First-principles data

With PBEsol on r2SCAN+rVV10 geometries, we obtain for a free-standing (001) slab of monoclinic (P21/c) ZrO2 with 6 cation layers (2 O per face in a 27 Å² surface unit cell, each replaced with 2 F) (remark: not checked against measurements) an E_surf (mean of both faces, relative to the crystal and free HF and H2O at 0 K) of -0.91 J m⁻², a ΔE vs. bulk m-phase (P21/c) and free HF and H2O at 0 K of -254.8 meV per cation, a ΔE_rxn per O exchanged for 2 F (clean-slab reference, HF consumed, H2O formed, negative if favored) of -2.060 eV and an absolute difference in E_vac between the top and bottom surfaces of 0.00 eV.

With one-shot HSE06 on r2SCAN+rVV10 orbitals and geometries, we obtain for an unsupported 12-cation-layer (101) slab cleaved from ferroelectric o-Hf0.5Zr0.5O2 (Pca21) ([001] polar axis, Hf and Zr on alternating atomic planes, coverage per 37 Å² of 1 OH⁻ (positive face) and 1 H⁺ (negative face)) (remark: not checked against measurements) an E_surf (mean of both faces, relative to the crystal and free H2O at 0 K) of 1.20 J m⁻², a relative energy (references: bulk monoclinic P21/c and free H2O, 0 K) of 296.5 meV per cation, an E_rel of the parent crystal (reference: bulk monoclinic P21/c) of 66.1 meV per cation and a reaction energy relative to the bare film per pair of charges added to the surfaces, with uptake of H2O (negative if favorable) of -3.205 eV.

With one-shot HSE06 on r2SCAN+rVV10 orbitals and geometries, we obtain for a free-standing (-111) slab of monoclinic (P21/c) HfO2 with 5 cation layers (H2O adsorbed on both faces, 3 per 44 Å² on each) (remark: the same calculation in r2SCAN+rVV10 missed its lab check) an E_surf (mean of both faces, relative to the crystal and free H2O at 0 K) of -0.07 J m⁻² and a [E(slab + n H2O) − E(bare slab) − n E(H2O)]/n of -1.084 eV.